Task: estimate the r²SCAN+rVV10 result for polar o-Hf$_{0.5}$Zr$_{0.5}$O$_2$ co-doped on the cation sublattice with Sc (3.12%) and Ta (3.12%) (cell relaxed to zero stress, single Hf$_{15}$Zr$_{15}$ScTaO$_{64}$ SQS, all units switched together via the tetragonal structure) (remark: not checked against measurements).
Answer: energy barrier for polarization reversal 62.3 meV per formula unit, total energy change on polarization reversal with the dopant configuration frozen 0.4 meV per formula unit and spontaneous polarization P$_s$ (half the switched charge along c) 53.8 μC/cm²

Task: estimate the PBE0-D3(BJ)//ωB97X-D3(BJ) result for the gas-phase dissociative ionization e⁻ + Si(O)HMe → SiHMe + O⁺ + 2 e⁻ (remark: not checked against measurements).
Answer: 0 K thermochemical threshold energy 20.18 eV

Task: estimate the r²SCAN with semicore states result for an O atom (bonded to 2 Ga and 2 Zn at 1.85 to 2.13 Å) in InGaZnO$_4$ in a low-density amorphous state at 5.24 g/cm³ (undefected host, quenched structure no. 4) (remark: such values missed their lab check; a learned potential made the glass).
Answer: ¹⁷O QCC (C_Q) 3.21 MHz

Task: estimate the PBE0-D3(BJ)//ωB97X-D3(BJ) result for the gas-phase dissociation Cu(C2H4) → Cu + C2H4 (remark: not checked against measurements).
Answer: bond dissociation energy at 0 K 0.24 eV

Task: estimate the HSE06 ΔSCF on r²SCAN+rVV10 geometries result for a C atom (in a molecule with no bond to the surface; bonded to 2 H, N and C; one of 4 alike) of intact adsorbed SiH2(NEt2)2 on amorphous SiO2 with 4.1 Si-CH3 per nm² (coverage 0.69 per nm²) (remark: not checked against measurements; one small patch, and a learned potential made the glass).
Answer: core-level C 1s binding-energy shift (relative to C bonded to 2 H, N and C in gaseous SiH2(NEt2)2) -1.13 eV

Q: What does PBEsol ΔSCF on r²SCAN+rVV10 geometries give for a C atom (in CH3; bonded to 3 H, and to Si of the surface) of reacted GaMe3 (split into C2H6Ga (on Ge) and CH3 (on Si)) on dimerized (100) surface of Si$_{0.5}$Ge$_{0.5}$ with (2×1) periodicity and one hydrogen atom adsorbed on each dimer atom (at a coverage of 0.82/nm²) (remark: not checked against measurements; one random arrangement of the alloy; other products may be lower)?
A: The C 1s binding energy shift with respect to C bound to 3 H and one Ga in gaseous trimethylgallium is -0.64 eV.

Task: estimate the r2SCAN meta-GGA result for the (111) antiphase boundary in cubic nickel silicide (Ni$_3$Si) [Pm$\bar{3}$m] (fault vector 1/2[1$\bar{1}$0]) (remark: rough).
Answer: expansion normal to the fault plane 0.04 Å

Task: estimate the RPBE on rescaled rev-vdW-DF2 geometries result for one As dopant at a first-layer Nb lattice site of the Nb(110) slab (remark: the same calculation in rev-vdW-DF2 missed its lab check on pure metals).
Answer: substitutional impurity formation energy (μ_As set by gaseous AsH$_3$ minus 3/2 H$_2$, μ_Nb by bulk solid Nb) -2.21 eV and segregation energy relative to the equivalent site 4.6 Å below the surface (negative if this site is favored) -0.90 eV